Calculated properties

We ran a learned potential, at 300 K with vibrations, on a structure that the potential relaxed and DFT didn't on V5B3C (Cmcm) and found that its volume at room temperature from a machine-learned potential including vibrational effects is 9.72 Å^3/atom.
When InMg3 (I4/mmm, #139) is calculated with GGA-PBEsol, the volumetric mass density is 3.51 g cm⁻³ and the N(EF) is 0.40 per eV per atom.
We ran HSE on CsPCl6 (R-3m, #166) and found that its HSE06 band gap is 2.54 eV.
When CdK4As2 (R-3m, #166) is calculated with r2SCAN+rVV10, the net magnetic moment μ is 0.00 μB per atom.